r²SCAN+rVV10 run on bare monoclinic ZrO2(-111), surface O atom (bonded to 2 Zr, and to Si of the adsorbate; 0.2 Å above the adsorbate-free surface's top heavy atom) beside reacted SiMe3(NHSiMe3) (split into C3H9Si (on O) and C3H10NSi (on Zr)), coverage 0.75 per nm² (remark: other products may be lower) finished: minimum O–Zr bond length = 2.18 angstrom, d_max(O–Zr) = 2.24 angstrom, d(O–Si_ads) = 1.66 angstrom